{"formula": "(1 1 0)-oriented In4Au surface", "sg": "Ccce", "case": "8.5 Å slab", "xc": "PBEsol", "surface formation energy [J m-2]": 0.62}
{"formula": "(11-20)-oriented AlSrGe surface", "sg": "P-6m2", "case": "6.4 Å slab", "xc": "r2SCAN", "surface formation energy [J m-2]": 0.89}
{"formula": "HfTiO4", "sg": "P-421m", "case": "(100) surface, 9.5 Å film", "xc": "SevenNet-l3i5 (machine-learned potential)", "surface formation energy [J m-2]": 0.87}
{"formula": "(0 1 0)-oriented AlGaS3 surface", "sg": "C2/m", "case": "5.4 Å slab", "xc": "PW91", "remark": "doubtful: it includes the strain energy of another functional's geometry", "surface formation energy [J m-2]": 0.13}
{"formula": "(1 1 0)-oriented AlIn4N5 surface", "sg": "C2/m", "case": "9.1 Å slab", "xc": "PBEsol", "surface formation energy [J m-2]": 1.87}
{"formula": "(0 0 1)-oriented Ti2FeS4 surface", "sg": "C2/m", "case": "5.1 Å slab", "xc": "PBE", "remark": "doubtful: it includes the strain energy of another functional's geometry", "surface formation energy [J m-2]": 1.44}
{"formula": "(0 1 0)-oriented MoTa surface", "sg": "Cmmm", "case": "14.0 Å slab", "xc": "PET-MAD-S 1.6 (machine-learned potential)", "surface formation energy [J m-2]": 2.64}
{"formula": "(1 0 0)-oriented monoclinic tungsten diphosphide surface", "case": "11.1 Å slab", "xc": "RPBE", "remark": "doubtful: it includes the strain energy of another functional's geometry", "surface formation energy [J m-2]": 1.33}
{"formula": "(1 0 0)-oriented hafnium dioxide surface", "sg": "P42/nmc", "case": "8.9 Å slab", "xc": "r2SCAN", "surface formation energy [J m-2]": 1.72}
{"formula": "(1 0 0)-oriented TiZrSi2 surface", "sg": "Pmn21", "case": "7.4 Å slab", "xc": "PET-OMat-S (machine-learned potential)", "surface formation energy [J m-2]": 1.81}
{"formula": "(1 1 0)-oriented anatase-type stannic oxide surface", "case": "7.1 Å slab", "xc": "r2SCAN", "remark": "doubtful: it includes the strain energy of another functional's geometry", "surface formation energy [J m-2]": 1.64}
{"formula": "nickeline (NiAs)", "sg": "P63/mmc", "case": "(10-10) surface, 12.7 Å film", "xc": "PET-OMAD-S (machine-learned potential)", "surface formation energy [J m-2]": 0.91}
{"formula": "(1 0 0)-oriented Ge2Si5C surface", "sg": "I-4", "case": "13.2 Å slab", "xc": "PBE", "surface formation energy [J m-2]": 1.33}
{"formula": "(10-10)-oriented Sn2CuCo surface", "sg": "P-3m1", "case": "10.3 Å slab", "xc": "r2SCAN", "remark": "doubtful: it includes the strain energy of another functional's geometry", "surface formation energy [J m-2]": 1.19}
{"formula": "(0 0 1)-oriented C49 titanium disilicide surface", "sg": "Cmcm", "case": "8.9 Å slab", "xc": "LDA", "remark": "doubtful: it includes the strain energy of another functional's geometry", "surface formation energy [J m-2]": 1.95}
{"formula": "(0 0 1)-oriented ullmannite nickel antimonide sulfide surface", "case": "6.0 Å slab", "xc": "MACE-MPA-0 (machine-learned potential)", "surface formation energy [J m-2]": 0.49}
{"formula": "(0 0 1)-oriented Zn2PdPt surface", "sg": "Cmcm", "case": "8.1 Å slab", "xc": "PBE", "remark": "doubtful: it includes the strain energy of another functional's geometry", "surface formation energy [J m-2]": 1.34}
{"formula": "vanadium(IV) oxide(R)", "case": "(0 0 1)-oriented surface, 7.0 Å slab", "xc": "PBEsol", "surface formation energy [J m-2]": 1.44}
{"formula": "(1 0 0)-oriented FeCo surface", "sg": "Cmmm", "case": "7.1 Å slab", "xc": "r2SCAN", "remark": "doubtful: it includes the strain energy of another functional's geometry", "surface formation energy [J m-2]": 2.78}
{"formula": "(1 1 0)-oriented manganese aluminum surface", "sg": "P4/mmm", "case": "7.7 Å slab", "xc": "PET-OMat-S (machine-learned potential)", "surface formation energy [J m-2]": 1.82}
{"formula": "(0 0 1)-oriented MoW2Si6 surface", "sg": "C222", "case": "19.8 Å slab", "xc": "PBE", "surface formation energy [J m-2]": 1.99}
{"formula": "(11-20)-oriented WC-type niobium mononitride surface", "sg": "P-6m2", "case": "14.6 Å slab", "xc": "LDA", "surface formation energy [J m-2]": 3.39}
{"formula": "(10-10)-oriented MoTiN2 surface", "sg": "P-3m1", "case": "9.7 Å slab", "xc": "LDA", "surface formation energy [J m-2]": 2.42}
{"formula": "(1 1 0)-oriented cubic aluminium nitride surface", "sg": "F-43m", "case": "6.2 Å slab", "xc": "PBEsol", "surface formation energy [J m-2]": 2.40}
{"formula": "PbSnSSe", "sg": "R3m", "case": "(11-20) surface, 4.2 Å film", "xc": "PET-OMat-S (machine-learned potential)", "surface formation energy [J m-2]": 0.13}
{"formula": "(0 1 0)-oriented MoTi surface", "sg": "Cmmm", "case": "6.9 Å slab", "xc": "EAM (force field)", "surface formation energy [J m-2]": 1.76}
{"formula": "(1 0 0)-oriented SnMg2SiN4 surface", "sg": "I-4", "case": "9.4 Å slab", "xc": "PBEsol", "surface formation energy [J m-2]": 2.90}
{"formula": "(0 1 0)-oriented SrSiN2 surface", "sg": "P21/c", "case": "10.9 Å slab", "xc": "PBEsol", "surface formation energy [J m-2]": 1.61}
{"formula": "ScCu2N2I", "sg": "P-6m2", "case": "(11-20) surface, 9.7 Å film", "xc": "PBEsol", "surface formation energy [J m-2]": 0.55}
{"formula": "(0 1 0)-oriented Ta2AsP surface", "sg": "Imm2", "case": "3.4 Å slab", "xc": "r2SCAN", "remark": "doubtful: it includes the strain energy of another functional's geometry", "surface formation energy [J m-2]": 1.84}
{"formula": "(11-20)-oriented AlGa2SbAs2 surface", "sg": "P3m1", "case": "6.2 Å slab", "xc": "PET-MAD-S 1.6 (machine-learned potential)", "surface formation energy [J m-2]": 0.69}
{"formula": "(11-20)-oriented NiFeMn surface", "sg": "P3m1", "case": "4.9 Å slab", "xc": "MACE-MPA-0 (machine-learned potential)", "surface formation energy [J m-2]": 2.41}